DFT results

## trigonal Ga4SeS3 (P3m1)
PBE+D3(BJ) results
volume: 22 Å³ per atom

## rhombohedral V2MnCoAs2 (R3m), (11-20) in-plane biaxial strain of -4.5%
PET-OMat-S (machine-learned potential) results
volume: 13 Å³ per atom

## brucite-type H2CoO2, (0001) in-plane biaxial strain of +1.6%
optB88-vdW results
remark: doubtful: the average over energy may be far from the value at the Fermi level itself, and can even change the other way
density of states within about 0.2 eV of the Fermi level: 1.054 states/eV per atom

## MgZnGe2O6 (C2/c), on the lattice of MgZnSi2O6
r2SCAN results
mean electron effective mass: 0.35 electron masses

## Si4C3Ge (Amm2), -1% uniaxial strain along [001]
r²SCAN+D3(BJ) results
density of states within about 0.2 eV of the Fermi level: 0.091 states/eV per atom

## VC (P-6m2)
PBE results
density: 5.612 g/cm³
mean distance to the nearest neighbour: 2.114 Å
lattice constant a: 2.839 Å
lattice constant c: 2.670 Å
mean distance from the V site to its 6 nearest neighbours: 2.114 Å
measured: VC (Fm-3m): density 5.77 g/cm³ (specific gravity)

## tetragonal YCd4SbO4 (P4/mmm)
r2SCAN results
theoretical smallest direct gap: 0.183 eV

## C (Fd-3m)
PBE+D3(BJ) results
shear modulus (Hill average): 534.6 GPa
Young's modulus (Hill average): 1142 GPa
elastic constant C11: 1072 GPa
elastic constant C12: 125.0 GPa
elastic constant C44: 579.8 GPa
measured: shear modulus 520 GPa (diamond), Young's modulus 1141 GPa (diamond, natural diamond), C11 1079 GPa (diamond, single crystal, 298 K, adiabatic), C12 125 GPa (diamond, single crystal, 298 K, adiabatic), C44 576 GPa (cubic, single crystal)